Computed values

1. clean Mo(110), reaction MoO2Cl2 → MoO2Cl* + Cl* at a full inhibitor layer of 2,2,6,6-tetramethyl-3,5-heptanedione (enol) (bound by Hthd → C11H19O2* + ½ H2; 1.3 per nm²), less one molecule per cell,, surface cell area 1.54 nm²: rev-vdW-DF2//r2SCAN+rVV10 (remark: not checked against measurements) reaction energy to the adsorbed products, relative to the separated reactants -5.05 eV
2. a-InGaZnO (In:Ga:Zn = 4:1:1), 12 Zn atoms, melt-quench model no. 1, without defects: r2SCAN (remark: such values missed their lab check; a learned potential made the glass) mean absolute ⁶⁷Zn quadrupolar coupling constant C_Q over all sites 22.3 MHz, average absolute ⁶⁷Zn NQCC (C_Q) across the 9 sites bonded to 4 O atoms 22.8 MHz
3. the gas-phase dissociation SnF(dmamp)⁺ → Sn(dmamp) + F⁺, dmamp: 1-dimethylamino-2-methyl-2-propoxo: ωB97M-V//ωB97X-D3(BJ) (remark: not checked against measurements) D(0 K) 14.67 eV
4. a Ge dangling bond (backed by two Ge and one O) with B in place of the Ge near the interface of Al2O3 on Ge(001), 0.8 Å into the Ge from interface 1, the upper (001) face of Ge against Al2O3: HSE06 (remark: one site in one model; the defect moves or rebonds away from this site) net spin magnetic moment in charge state 0 0.00 μB, minimum bond length at the B atom (B–O bond), charge state 0 1.293 angstrom, intrinsic atomic orbital charge, B atom, q = 0 0.10 e
5. Cl-loss channel forming Mn(CO)⁻ in DEA to gaseous MnCl(CO): ωB97M-V//ωB97X-D3(BJ) (remark: not checked against measurements; spin-contaminated) thermochemical threshold Eth(0 K) 3.77 eV
6. a 4-atom Pd cluster on Si(111), with one CH3 on each top Si atom, lowest form found, unreacted with the surface: r2SCAN+rVV10 (remark: this method missed its lab check; may include a change of the surface itself; an atom lies within the surface; includes the cost of raising sunken adatoms to the surface; a much lower form may have been missed; rests on an intact structure that is metastable against reacting with the surface) average adatom–adatom binding energy per atom of the cluster, isolated-adatom reference (positive = attractive) -1.34 eV, E_detach (one atom to an isolated adatom) -0.69 eV
7. C₃≡Si• centre near the nitrided SiO₂/4H-SiC interfaces on the polar faces, 0.7 Å into the 4H-SiC from interface 1, the Si face, (0001), of 4H-SiC against nitrided SiO2: HSE06 (remark: one site in one model; this method failed its lab check) thermodynamic transition level ε(+1/0) relative to the 4H-SiC valence band maximum 1.54 eV, thermodynamic transition level ε(0/-1) relative to the 4H-SiC valence band maximum 2.83 eV
8. SiO₂ film on the Si(001) substrate in model 2, O atom (bonded to 2 Si at 1.62 Å with an angle of 124°; 3.3 Å from the defect's centre; 5.0 Å into the amorphous SiO2 from the interface) at an O vacancy (charge 0; 5.2 Å into the amorphous SiO2 from the interface) in a stack: HSE06 ΔSCF (remark: atoms' shifts narrowly missed their lab check; one small model of the interface) O 1s binding energy shift with respect to the same atom without the defect 0.07 eV
9. gaseous Pd(acac)2⁻, doublet, anion of: bis(acetylacetonato)palladium: ωB97X-D3(BJ) Hirshfeld charge on Pd 0.48 e, Hirshfeld charge on each acetylacetonato ligand -0.74 e, Hirshfeld spin density on Pd 0.82, Hirshfeld spin population on each acetylacetonato ligand 0.09
10. underdense amorphous InGaZnO₄ of density 5.24 g/cm³, Zn atom (neighbours O at 1.95, 2.03 and 2.09 Å; H at 1.53 Å; nearest metal Zn at 2.96 Å; 1.53 Å from the defect) at an O vacancy holding one H (charge -1; as H on metal; the missing O was bonded to 2 In and 1 Zn; nearest metals In at 1.6 Å, In at 1.8 Å, Zn at 2.2 Å, Zn at 2.6 Å and In at 3.4 Å): r2SCAN (remark: not checked against measurements; a learned potential made the glass; metals trap two of the electrons, and in HSE06 such forms are almost never as stable as charge +1; without the cell's charged background, about 0.2 eV higher per unit of positive charge; with the core hole its sign may differ) initial-state Zn 1s core-level shift (CLS) from the mean Zn binding energy in the defect-free film 0.53 eV, initial-state zinc 1s core-electron binding energy minus that of the same atom without the defect 0.98 eV
11. P adatom on a freestanding 2H-WS₂ monolayer: rev-vdW-DF2 (remark: the same atoms are lower as another defect; not checked against measurements) formation energy when neutral (from black P) 2.92 eV
12. a-InGaZnO (In:Ga:Zn = 1:1:2), O atom (bonded to 2 In and 1 Ga; 3.36 Å from the defect) at interstitial H (charge -1; as H on metal; nearest metals Zn at 1.5 Å, In at 2.0 Å, In at 3.3 Å, Zn at 3.6 Å and In at 3.7 Å): r2SCAN (remark: not checked against measurements; a learned potential made the glass; usually not the lowest form at this charge; includes a lasting rearrangement of the glass; without the cell's charged background, about 0.2 eV higher per unit of positive charge; with the core hole its sign may differ) initial-state O 1s core-level shift (CLS) from the mean O binding energy in the defect-free film -0.59 eV, initial-state oxygen 1s core-electron binding energy minus that of the same atom without the defect -0.33 eV